DFT results

## CsRbZn2Br6 (space group P-6m2)
PET-OMat-S (machine-learned potential) results
ω_max(Γ) of the simulation cell: 183.3 cm^-1
alloy formation enthalpy from the P63/mmc parent compounds CsZnBr3 and RbZnBr3: 1.076 meV atom⁻¹

## B1 rubidium chloride
DFT (PBEsol) results
ω_max(Γ) of the simulation cell: 125.0 cm^-1